Compound  Space group  Case  experiment  Method  Remark  Calculated band gap [eV]
HfAg2Rb2S4  C222  -  -  HISS+SOC  -  3.2
half-Heusler IrTiAs  F-43m  under biaxial strain of +1% in the (001) plane  -  DFT-LDA  -  0.8
AuSn  P21/m  -  AuSn (B8_1, P63/mmc): band gap = 0 eV (a metal, no gap)  DFT (PBEsol)  -  0.0
Ni4PtMn  Cmmm  +0.75% [100] uniaxial strain  -  r2SCAN+rVV10  -  0.0
B2CS  I-42d  -  -  DD-r2SCANH  -  2.4
ordered Mg0.75Cd0.25O  R-3m  -  -  HSE06 hybrid DFT  -  3.9
SnPtTe4  Imma  -  -  DFT-LDA  -  0.0
Pb2Cu2ScCa  P-3m1  -  -  HISS  -  0.0
Cs2GeF2Cl4  I4/mmm  at 2 GPa  -  AM05  -  2.8
Mn2ScSi2  I4/mmm  with the lattice vectors of DyMn2Si2  -  PBEsol+DMFT  -  0.0
VTlCs2Se4  I-42m  external pressure of 1 GPa  -  evGW0@PBEsol  -  3.3
Cd2SiS4  I-42m  -  -  DFT-LDA  -  2.1
NbTiLa2Ge2  P-4m2  under biaxial strain of -1% in the (001) plane  -  HISS  -  0.0
FeMgO4  Pnc2  with the lattice vectors of MgRuO4  -  r2SCAN meta-GGA  doubtful: the gap is so narrow that the bands may be crossed or inverted  0.1
AlIn2Cu3O6  C2/m  -  -  HSE06 hybrid DFT  -  2.1
In5P2AsN2  R3m  -  -  r2SCAN meta-GGA  -  0.0